Computed values

Calculations on BiTiRuO<sub>6</sub> (space group #149) with r²SCAN yield a vibrational free energy at 50 K of 63 meV per atom, a vibrational free energy at 100 K of 61 meV per atom, a vibrational free energy at 200 K of 51 meV per atom, a vibrational free energy at 298 K of 33 meV per atom, a vibrational free energy at 600 K of -59 meV per atom and a vibrational free energy at 1000 K of -236 meV per atom.
Calculations on BaSrAs2 (space group P-62m) with r2SCAN+rVV10 yield a vibrational free energy at 50 K of 20 meV per atom, a vibrational free energy at 100 K of 14 meV per atom, a vibrational free energy at 200 K of -13 meV per atom, a vibrational free energy at 298 K of -52 meV per atom, a vibrational free energy at 600 K of -215 meV per atom and a vibrational free energy at 1000 K of -490 meV per atom.
Calculations on Dy<sub>3</sub>GaO<sub>6</sub> (space group #36) with r²SCAN yield a vibrational free energy at 50 K of 61 meV per atom, a vibrational free energy at 100 K of 59 meV per atom, a vibrational free energy at 200 K of 49 meV per atom, a vibrational free energy at 298 K of 31 meV per atom, a vibrational free energy at 600 K of -62 meV per atom and a vibrational free energy at 1000 K of -241 meV per atom.
Calculations on SrCo2O4 (space group P21/m) with r2SCAN+U yield a vibrational free energy at 50 K of 75 meV per atom, a vibrational free energy at 100 K of 74 meV per atom, a vibrational free energy at 200 K of 68 meV per atom, a vibrational free energy at 298 K of 56 meV per atom, a vibrational free energy at 600 K of -17 meV per atom and a vibrational free energy at 1000 K of -168 meV per atom.
Calculations on BiCoO(AsO4) (space group P-1) with r2SCAN+U yield a vibrational free energy at 50 K of 66 meV per atom, a vibrational free energy at 100 K of 63 meV per atom, a vibrational free energy at 200 K of 52 meV per atom, a vibrational free energy at 298 K of 33 meV per atom, a vibrational free energy at 600 K of -60 meV per atom and a vibrational free energy at 1000 K of -240 meV per atom.
With r2SCAN+rVV10, we obtain for MgHg3Te4 (space group I-42m) a vibrational free energy at 50 K of 16 meV per atom, a vibrational free energy at 100 K of 6 meV per atom, a vibrational free energy at 200 K of -30 meV per atom, a vibrational free energy at 298 K of -76 meV per atom, a vibrational free energy at 600 K of -264 meV per atom and a vibrational free energy at 1000 K of -572 meV per atom.
With r²SCAN, we obtain for Rb<sub>2</sub>SrP<sub>2</sub>O<sub>6</sub> (space group #12) a vibrational free energy at 50 K of 70 meV per atom, a vibrational free energy at 100 K of 67 meV per atom, a vibrational free energy at 200 K of 53 meV per atom, a vibrational free energy at 298 K of 31 meV per atom, a vibrational free energy at 600 K of -73 meV per atom and a vibrational free energy at 1000 K of -263 meV per atom.
With r2SCAN+rVV10, we obtain for RbAlSe<sub>2</sub> (space group #70) a vibrational free energy at 50 K of 28 meV per atom, a vibrational free energy at 100 K of 21 meV per atom, a vibrational free energy at 200 K of -5 meV per atom, a vibrational free energy at 298 K of -42 meV per atom, a vibrational free energy at 600 K of -198 meV per atom and a vibrational free energy at 1000 K of -463 meV per atom.
Calculations on ScCrO<sub>4</sub> (space group #70) with r2SCAN+U yield a vibrational free energy at 50 K of 71 meV per atom, a vibrational free energy at 100 K of 70 meV per atom, a vibrational free energy at 200 K of 61 meV per atom, a vibrational free energy at 298 K of 45 meV per atom, a vibrational free energy at 600 K of -39 meV per atom and a vibrational free energy at 1000 K of -206 meV per atom.
Calculations on PdSnF<sub>6</sub> (space group #163) with r²SCAN yield a vibrational free energy at 50 K of 51 meV per atom, a vibrational free energy at 100 K of 48 meV per atom, a vibrational free energy at 200 K of 35 meV per atom, a vibrational free energy at 298 K of 13 meV per atom, a vibrational free energy at 600 K of -94 meV per atom and a vibrational free energy at 1000 K of -293 meV per atom.
With r²SCAN, we obtain for NbRhGe (space group #216) a vibrational free energy at 50 K of 36 meV per atom, a vibrational free energy at 100 K of 33 meV per atom, a vibrational free energy at 200 K of 18 meV per atom, a vibrational free energy at 298 K of -7 meV per atom, a vibrational free energy at 600 K of -127 meV per atom and a vibrational free energy at 1000 K of -345 meV per atom.
Calculations on ZrSnF6 (space group P2/c) with r2SCAN+rVV10 yield a vibrational free energy at 50 K of 48 meV per atom, a vibrational free energy at 100 K of 45 meV per atom, a vibrational free energy at 200 K of 32 meV per atom, a vibrational free energy at 298 K of 10 meV per atom, a vibrational free energy at 600 K of -97 meV per atom and a vibrational free energy at 1000 K of -297 meV per atom.
With r2SCAN+U, we obtain for CaCrB<sub>3</sub>O<sub>7</sub> (space group #67) a vibrational free energy at 50 K of 109 meV per atom, a vibrational free energy at 100 K of 109 meV per atom, a vibrational free energy at 200 K of 105 meV per atom, a vibrational free energy at 298 K of 96 meV per atom, a vibrational free energy at 600 K of 42 meV per atom and a vibrational free energy at 1000 K of -79 meV per atom.
Calculations on AgCu2AsS4 (space group I-42m) with r²SCAN yield a vibrational free energy at 50 K of 34 meV per atom, a vibrational free energy at 100 K of 29 meV per atom, a vibrational free energy at 200 K of 9 meV per atom, a vibrational free energy at 298 K of -21 meV per atom, a vibrational free energy at 600 K of -157 meV per atom and a vibrational free energy at 1000 K of -395 meV per atom.
With r²SCAN, we obtain for Rb<sub>2</sub>CuCr<sub>4</sub>O<sub>14</sub>·2H<sub>2</sub>O (space group #2) a vibrational free energy at 50 K of 107 meV per atom, a vibrational free energy at 100 K of 104 meV per atom, a vibrational free energy at 200 K of 91 meV per atom, a vibrational free energy at 298 K of 72 meV per atom, a vibrational free energy at 600 K of -19 meV per atom and a vibrational free energy at 1000 K of -190 meV per atom.
With r2SCAN+rVV10, we obtain for Hg2CdSeS2 (space group Cmc21) a vibrational free energy at 50 K of 23 meV per atom, a vibrational free energy at 100 K of 15 meV per atom, a vibrational free energy at 200 K of -15 meV per atom, a vibrational free energy at 298 K of -56 meV per atom, a vibrational free energy at 600 K of -224 meV per atom and a vibrational free energy at 1000 K of -507 meV per atom.
Calculations on Co<sub>8</sub>Al (space group #139) with r²SCAN yield a vibrational free energy at 50 K of 41 meV per atom, a vibrational free energy at 100 K of 39 meV per atom, a vibrational free energy at 200 K of 27 meV per atom, a vibrational free energy at 298 K of 4 meV per atom, a vibrational free energy at 600 K of -106 meV per atom and a vibrational free energy at 1000 K of -310 meV per atom.
With r²SCAN, we obtain for barium tetraphosphate (space group #2) a vibrational free energy at 50 K of 86 meV per atom, a vibrational free energy at 100 K of 84 meV per atom, a vibrational free energy at 200 K of 73 meV per atom, a vibrational free energy at 298 K of 55 meV per atom, a vibrational free energy at 600 K of -32 meV per atom and a vibrational free energy at 1000 K of -199 meV per atom.
Calculations on La<sub>2</sub>NiSnO<sub>6</sub> (space group #14) with r2SCAN+U yield a vibrational free energy at 50 K of 56 meV per atom, a vibrational free energy at 100 K of 54 meV per atom, a vibrational free energy at 200 K of 44 meV per atom, a vibrational free energy at 298 K of 24 meV per atom, a vibrational free energy at 600 K of -72 meV per atom and a vibrational free energy at 1000 K of -257 meV per atom.
With r²SCAN, we obtain for CuGaS2 (space group Pmn21) a vibrational free energy at 50 K of 38 meV per atom, a vibrational free energy at 100 K of 35 meV per atom, a vibrational free energy at 200 K of 18 meV per atom, a vibrational free energy at 298 K of -9 meV per atom, a vibrational free energy at 600 K of -133 meV per atom and a vibrational free energy at 1000 K of -355 meV per atom.
With r2SCAN+U, we obtain for Sr<sub>6</sub>CoRu<sub>2</sub>O<sub>12</sub> (space group #12) a vibrational free energy at 50 K of 54 meV per atom, a vibrational free energy at 100 K of 52 meV per atom, a vibrational free energy at 200 K of 40 meV per atom, a vibrational free energy at 298 K of 20 meV per atom, a vibrational free energy at 600 K of -82 meV per atom and a vibrational free energy at 1000 K of -273 meV per atom.
Calculations on Sr<sub>5</sub>CaSe<sub>6</sub> (space group #12) with r2SCAN+rVV10 yield a vibrational free energy at 50 K of 23 meV per atom, a vibrational free energy at 100 K of 17 meV per atom, a vibrational free energy at 200 K of -6 meV per atom, a vibrational free energy at 298 K of -42 meV per atom, a vibrational free energy at 600 K of -194 meV per atom and a vibrational free energy at 1000 K of -457 meV per atom.
With r²SCAN, we obtain for Li<sub>3</sub>VO<sub>4</sub>·6H<sub>2</sub>O (space group #146) a vibrational free energy at 50 K of 184 meV per atom, a vibrational free energy at 100 K of 183 meV per atom, a vibrational free energy at 200 K of 177 meV per atom, a vibrational free energy at 298 K of 167 meV per atom, a vibrational free energy at 600 K of 112 meV per atom and a vibrational free energy at 1000 K of -2 meV per atom.
Calculations on In2SnTe (space group I-42d) with r2SCAN+rVV10 yield a vibrational free energy at 50 K of 18 meV per atom, a vibrational free energy at 100 K of 10 meV per atom, a vibrational free energy at 200 K of -21 meV per atom, a vibrational free energy at 298 K of -64 meV per atom, a vibrational free energy at 600 K of -239 meV per atom and a vibrational free energy at 1000 K of -531 meV per atom.
Calculations on Cu<sub>4</sub>MnSi<sub>2</sub>S<sub>7</sub> (space group #5) with r²SCAN yield a vibrational free energy at 50 K of 44 meV per atom, a vibrational free energy at 100 K of 41 meV per atom, a vibrational free energy at 200 K of 25 meV per atom, a vibrational free energy at 298 K of 1 meV per atom, a vibrational free energy at 600 K of -115 meV per atom and a vibrational free energy at 1000 K of -328 meV per atom.
Calculations on KMoO<sub>2</sub>(AsO<sub>4</sub>) (space group #62) with r²SCAN yield a vibrational free energy at 50 K of 71 meV per atom, a vibrational free energy at 100 K of 69 meV per atom, a vibrational free energy at 200 K of 59 meV per atom, a vibrational free energy at 298 K of 40 meV per atom, a vibrational free energy at 600 K of -50 meV per atom and a vibrational free energy at 1000 K of -225 meV per atom.
Calculations on Ge<sub>2</sub>Te<sub>3</sub> (space group #162) with r2SCAN+rVV10 yield a vibrational free energy at 50 K of 20 meV per atom, a vibrational free energy at 100 K of 12 meV per atom, a vibrational free energy at 200 K of -17 meV per atom, a vibrational free energy at 298 K of -57 meV per atom, a vibrational free energy at 600 K of -225 meV per atom and a vibrational free energy at 1000 K of -508 meV per atom.
Calculations on Zr<sub>2</sub>CuGe<sub>4</sub> (space group #63) with r²SCAN yield a vibrational free energy at 50 K of 31 meV per atom, a vibrational free energy at 100 K of 28 meV per atom, a vibrational free energy at 200 K of 11 meV per atom, a vibrational free energy at 298 K of -18 meV per atom, a vibrational free energy at 600 K of -147 meV per atom and a vibrational free energy at 1000 K of -379 meV per atom.
Calculations on InCr(BO<sub>3</sub>)<sub>2</sub> (space group #148) with r2SCAN+U yield a vibrational free energy at 50 K of 102 meV per atom, a vibrational free energy at 100 K of 102 meV per atom, a vibrational free energy at 200 K of 97 meV per atom, a vibrational free energy at 298 K of 86 meV per atom, a vibrational free energy at 600 K of 24 meV per atom and a vibrational free energy at 1000 K of -109 meV per atom.
With r²SCAN, we obtain for Na<sub>2</sub>Zn<sub>2</sub>O<sub>3</sub> (space group #96) a vibrational free energy at 50 K of 51 meV per atom, a vibrational free energy at 100 K of 49 meV per atom, a vibrational free energy at 200 K of 37 meV per atom, a vibrational free energy at 298 K of 16 meV per atom, a vibrational free energy at 600 K of -87 meV per atom and a vibrational free energy at 1000 K of -281 meV per atom.
With r²SCAN, we obtain for Nb<sub>4</sub>GaC<sub>3</sub> (space group #194) a vibrational free energy at 50 K of 64 meV per atom, a vibrational free energy at 100 K of 63 meV per atom, a vibrational free energy at 200 K of 53 meV per atom, a vibrational free energy at 298 K of 36 meV per atom, a vibrational free energy at 600 K of -53 meV per atom and a vibrational free energy at 1000 K of -227 meV per atom.
With r2SCAN+rVV10, we obtain for ordered Zr<sub>0.5</sub>Ti<sub>0.5</sub>S<sub>2</sub> (space group #10) a vibrational free energy at 50 K of 41 meV per atom, a vibrational free energy at 100 K of 38 meV per atom, a vibrational free energy at 200 K of 24 meV per atom, a vibrational free energy at 298 K of 0.0 meV per atom, a vibrational free energy at 600 K of -114 meV per atom and a vibrational free energy at 1000 K of -325 meV per atom.